First-principles data

Task: estimate the r²SCAN result for Nb₃Ni₃Ga₂ (Cmcm, no. 63).
Answer: bulk modulus K 187 GPa

Q: What does r²SCAN give for BiAuO₂ (C2/c, no. 15)?
A: The bulk modulus K is 44 GPa.

Q: What does r²SCAN give for Ra₂Ge (Fm3̄m, no. 225)?
A: The bulk modulus K is 20 GPa.

Task: estimate the r2SCAN+U+rVV10 result for Fe₂WO₆ (Pbcn, no. 60).
Answer: bulk modulus K 211 GPa

Q: What does r²SCAN give for Hf2TcRh (P4/mmm)?
A: The bulk modulus K is 196 GPa.

Q: What does r²SCAN give for ZrNi₃Si₂ (C2/m, no. 12)?
A: The bulk modulus K is 192 GPa.

Q: What does r²SCAN give for Nb₇Ga (Im3̄m, no. 229)?
A: The bulk modulus K is 173 GPa.

Task: estimate the PBEsol result for Ta4NbC4 (I4/m).
Answer: bulk modulus K 289 GPa

Q: What does r2SCAN+rVV10 give for MgAgAs-type HfNiSn?
A: The bulk modulus K is 143 GPa.

Q: What does r2SCAN+U+rVV10 give for Mg4NiO4(OH)2 (R-3m)?
A: The bulk modulus K is 115 GPa.

Q: What does r²SCAN give for ZrReSi (P6̄2m, no. 189)?
A: The bulk modulus K is 221 GPa.

Task: estimate the r2SCAN+rVV10 result for Cd5TeSe4 (Imm2).
Answer: bulk modulus K 51 GPa

Task: estimate the r²SCAN result for Ba₃MgTa₂O₉ (P3̄m1, no. 164).
Answer: bulk modulus K 146 GPa

Task: estimate the r²SCAN result for GdNiGe (Pnma, no. 62).
Answer: bulk modulus K 105 GPa

Task: estimate the r²SCAN result for Zr₂N (P3̄m1, no. 164).
Answer: bulk modulus K 159 GPa

Q: What does r2SCAN+rVV10 give for HfZr3O8 (P-1)?
A: The bulk modulus K is 176 GPa.

Task: estimate the r2SCAN+rVV10 result for MgRhIn₄ (I4/mcm, no. 140).
Answer: bulk modulus K 75 GPa

Task: estimate the r²SCAN result for ZnWN₂ (P6₃/mmc, no. 194).
Answer: bulk modulus K 289 GPa

Q: What does r²SCAN give for Sc3Ir2Cu (Cmmm)?
A: The bulk modulus K is 146 GPa.

Q: What does r²SCAN give for Cu₇Ag₃ (P4/mmm, no. 123)?
A: The bulk modulus K is 135 GPa.

Task: estimate the PBEsol result for Ba₁₆Hf₇RuO₃₂ (P4/mmm, no. 123).
Answer: bulk modulus K 120 GPa

Q: What does r²SCAN give for Sc₃GaO₆ (P1, no. 1)?
A: The bulk modulus K is 187 GPa.

Q: What does r²SCAN give for Y₂Sc₂O (P4/mmm, no. 123)?
A: The bulk modulus K is 69 GPa.

Task: estimate the r²SCAN result for Nb3Ge (P42/n).
Answer: bulk modulus K 185 GPa